Simulation summary

PBE gives the gold copper germanide Au$_{2}$CuGe$_{3}$ (P$\bar{3}$m1) (+1.5% equibiaxial strain in (0001), other strain components zero) a density of states within about 0.4 eV of the Fermi level of 0.372 states/eV per atom, an energy relative to the unstrained cell of 4.358 meV/atom and a mean in-plane stress, positive in tension of 2.591 GPa.
LDA gives intermetallic CoAg$_{2}$Al$_{3}$ (P3m1) (moments aligned ferromagnetically) a density of states within about 0.4 eV of the Fermi level of 0.595 states/eV per atom, a spin polarisation near the Fermi level of -24.28 % and a largest spin moment on one atom of 0.844 μB.
PBEsol gives intermetallic TiFe$_{2}$Co$_{2}$Ni$_{7}$ (P$\bar{4}$m2) a density of states within about 0.4 eV of the Fermi level of 0.815 states/eV per atom, a spin polarisation near the Fermi level of -37.67 % and a largest spin moment on one atom of 2.778 μB.
LAK gives the cobalt palladium silicide CoPd$_{3}$Si$_{8}$ (Cmmm) a density of states within about 0.4 eV of the Fermi level of 0.216 states/eV per atom.